Computed values

Within r²SCAN with HSE06 band edges, Al on Zn's site in ZnTa2O6 (space group P42/mnm) (in the growth that favours it most) is found to have a formation energy with Fermi level in mid gap of -0.75 eV.

Al$_6$Ge$_5$(10-11) (R-3c) on a CaPtF$_6$(01-12) (R-3) substrate was studied in r²SCAN+rVV10, where its work of separation equals 3.19 J/m² and its interface dipole equals -1.07 eV.